First-principles data

ordered PbZr$_{0.5}$Ti$_{0.5}$O$_{3}$ in R3m, gallium on the titanium site
functional: HSE06 hybrid DFT
remark: a further charge may be stable; not checked against measurements
lower limit of the stable charge states: -1 e

stibnite antimony(III) sulfide in Pnma, molybdenum on the antimony site, substitutional on Wyckoff letter c (multiplicity 4), sulfur coordination number 5, mean neighbour distance 2.70 Å
functional: r2SCAN+rVV10 with HSE06 band edges
remark: the carriers may be the host's own; a further charge may be stable
lower limit of the stable charge states: -2 e

zinc-blende GaP in F-43m, Ir on Ga's site
functional: HSE06 hybrid DFT
lower limit of the stable charge states: -2 e

cubic La2O3 in Ia-3, interstitial Cl
functional: DD-RSH-CAM
remark: a lower state may be missing; a further charge may be stable; the guest may have taken a host atom's site; this method missed its lab check
lower limit of the stable charge states: -1 e